{"formula": "thermal ALD of Pt on Pt(111) from Pt(MeCp)(CH3)3, then H2O2", "case": "doses: 10 Pa for 2 s then 100 Pa for 10 s, with 5 s purges", "xc": "a mean-field microkinetic model on RPBE//rev-vdW-DF2 (worse than guessing on published processes)", "remark": "this model missed its lab check; the model has no sink for the precursor's carbon, so any that stays limits growth; saturation is unsure, as dense layers rebuild the surface; etching; that may be false, as this functional puts deposition too far uphill; etching may be this functional's error", "net Pt GPC at 300 °C [atoms/nm²]": -1.2, "net Pt GPC at 400 °C [atoms/nm²]": -7.5}